Simulation summary

r²SCAN run on Rb₂VCl₂Br₄ [I4/mmm, #139], collinear up-up-down state finished: largest atomic spin magnetic moment = 1.029 μB, energy with respect to the calculation started from parallel spins = 0.083 meV per V atom
r²SCAN run on ordered BeZn₀.₅Hg₂.₅S₄ [C2, #5] finished: computed band gap E_g = 1.06 eV
LDA+SOC run on rock-salt scandium phosphide finished: D(E) averaged from about 0.2 eV below to about 0.2 eV above E_F = 0.136 states/eV per atom
PBEsol run on barium molybdenum selenide BaMoSe₃ [P6₃/mmc, #194] finished: degree of spin polarisation around E_F = 59.89 %, largest atomic spin magnetic moment = 0.955 μB